1. germanium (P6₃/mmc), Se substituting for Ge at the I3-type (T2) stacking fault on the (0001) plane, defect charge 0, its bulk site taken as zero: HSE06 on r²SCAN geometries (VASP) (remark: not checked against measurements) relative energy of the site with local hexagonal stacking at a distance of 1.2 Å from the middle of the fault 0.111 eV, site energy at 2.1 Å from the fault center (cubic stacking) 0.040 eV
2. gallium arsenide (F4̄3m), C_Ga at the (111) CTB, rotation-type twin, net charge +1, vs. the equivalent bulk site on whichever side of the polar fault is lower in energy: HSE06 on r²SCAN geometries (VASP) (remark: not checked against measurements; uncertain by about 0.005 eV from the potential step across the fault) relative energy of the site in a hexagonally stacked layer 1.2 Å from the fault centre towards the anion-terminated face 0.026 eV, site energy ΔE in a cubic stacking environment, 2.0 Å from the centre of the planar defect towards the cation-terminated face -0.037 eV